* Y₆Pt₇Cu in No. 148: r2SCAN crystallographic density D_x 11.41 g/cc, formation energy ΔE_cp relative to the most competing phases 56 meV atom⁻¹, cohesive energy per atom 6.05 eV per atom, N(E_F) 0.52 per eV per atom
* LiGdZn₆Ni₈(CN)₃₂ in No. 16: r2SCAN crystallographic density D_x 2.41 g/cc, formation energy ΔE_cp relative to the most competing phases 260 meV atom⁻¹, cohesive energy per atom 5.49 eV per atom